Simulation summary

Within r2SCAN, Ta3Ru8Al6Si [Cmmm] (remark: the magnetic order is undecided) is found to have a largest atom-resolved magnetic moment of 0.10 μB, a J_s of 0.03 T and a modulus of the electron spin polarization P(E_F) of 58 %. Within PBEsol, TaC [P63/mmc] is found to have a computed band-gap energy of 0.00 eV. Cd2Zn4(NH2)3F9 [P21] was studied in HSE06, where its computed band-gap energy equals 4.61 eV. In8Ge6O20(BO4)(PO4) [P1] was studied in r2SCAN, where its computed band-gap energy equals 2.25 eV. Li6YN3 [C2/m] was studied in HSE06, where its computed band-gap energy equals 2.88 eV. Within r2SCAN, NaCaLa4Pt6As6 [P-3m1] is found to have a formation enthalpy of -1.25 eV/atom. GeW19O60 [P1] was studied in r2SCAN+U, where its density equals 7.06 g/cc and its decomposition energy (negative if stable) equals 38 meV per atom. LaBiMg6O9 [P-1] was studied in r2SCAN, where its density equals 5.29 g/cc, its decomposition energy (negative if stable) equals 80 meV per atom and its atomisation energy per atom equals 5.24 eV/atom. ZnBe4S5 [I-4] was studied in r2SCAN, where its density equals 2.82 g/cc, its decomposition energy (negative if stable) equals 12 meV per atom and its atomisation energy per atom equals 4.30 eV/atom. NiZnAs(211) surface [P4/nmm] (non-spin-polarized) was studied in r2SCAN, where its WF equals 4.72 eV. Within r2SCAN, MnFeCo2 [P4/mmm] is found to have a density of 8.27 g/cc, a decomposition energy (negative if stable) of 15 meV per atom, an atomisation energy per atom of 4.54 eV/atom and a total DOS at the Fermi energy of 0.32 per eV per atom. Within r2SCAN, AuCO3 [Cmcm] is found to have a cell volume per atom of 13.4 Å^3/atom. CsAlTe2 [C2/c] was studied in HSE06, where its computed band-gap energy equals 2.79 eV. Within r2SCAN+rVV10, ZrTiFeNiSb2 [I212121] is found to have a density of 7.74 g/cc, a decomposition energy (negative if stable) of 16 meV per atom and an atomisation energy per atom of 5.01 eV/atom. Within r2SCAN, CaPtAl [Pnma] (elements: metals) is found to have a lowest antisite pair formation energy of 1.58 eV. NaAg3Ge2O6 [P1] was studied in r2SCAN, where its density equals 5.62 g/cc, its decomposition energy (negative if stable) equals 71 meV per atom and its atomisation energy per atom equals 4.07 eV/atom. Nb2CrB2 [P4/mbm] was studied in r2SCAN (remark: the magnetic order is undecided), where its largest atom-resolved magnetic moment equals 0.34 μB, its J_s equals 0.03 T, its modulus of the electron spin polarization P(E_F) equals 35 % and its energy of the lowest non-ferromagnetic order relative to the ferromagnetic state equals 2 meV per magnetic atom. Within r2SCAN, scandium digermanide [Cmcm] is found to have a magnetic moment per atom of 0.00 μ_B/atom. Within r2SCAN, BaMgTaN3 [Cmcm] is found to have a density of 7.26 g/cc and an atomisation energy per atom of 5.65 eV/atom. Within r2SCAN, Nb2GeN [Cmcm] is found to have a cell volume per atom of 13.7 Å^3/atom. Within r2SCAN+rVV10, Na2La7 [P-3m1] (face: (0 0 1)) is found to have a contribution of {0001} to the surface area of the equilibrium crystal shape (ECS) of 59 %. TlLa6Hf10Se6S20 [C2/m] was studied in r2SCAN, where its magnetic moment per atom equals 0.00 μ_B/atom. NiIr2(031) surface [Immm] was studied in the study of adsorption in HSE06 (starting from r2SCAN's structures), where its E_ads(N) from HSE06 equals -0.52 eV, its E_ads(O) from HSE06 equals 0.19 eV and its HSE06 adsorption energy difference ΔE_N* − ΔE_O* equals -0.72 eV. Within r2SCAN, LaCuGeO [P4/nmm] is found to have a cell volume per atom of 18.1 Å^3/atom.